DFT results

amorphous indium-gallium oxide (3:1 In:Ga), O atom (bonded to 1 In and 2 Ga; 3.79 Å from the defect) at interstitial H (charge +1; as a hydroxyl; nearest metals In at 2.6 Å, In at 2.7 Å, In at 2.8 Å, Ga at 2.9 Å and In at 3.5 Å) by r2SCAN meta-GGA (remark: not checked against measurements; a learned potential made the glass; without the cell's charged background, about 0.2 eV higher per unit of positive charge; with the core hole its sign may differ) => ΔEB(O 1s, initial state) with respect to the pristine-film O average 0.42 eV, initial-state O 1s core-level binding energy shift relative to the same atom in the defect-free structure 0.07 eV
non-crystalline In–Ga–Zn oxide with [In]:[Ga]:[Zn] = 5:1:6, O atom (bonded to 1 In and 3 Zn; 2.74 Å from the defect) at interstitial H (charge -1; as a hydroxyl; nearest metals Zn at 2.4 Å, Zn at 2.5 Å, Zn at 2.5 Å, Ga at 2.7 Å and In at 2.8 Å) by r2SCAN meta-GGA (remark: not checked against measurements; a learned potential made the glass; it may ionize in a larger cell; metals trap two of the electrons, and in HSE06 such forms are almost never as stable as charge +1; includes a lasting rearrangement of the glass; without the cell's charged background, about 0.2 eV higher per unit of positive charge; with the core hole its sign may differ) => ΔEB(O 1s, initial state) with respect to the pristine-film O average -0.10 eV, initial-state O 1s core-level binding energy shift relative to the same atom in the defect-free structure -0.19 eV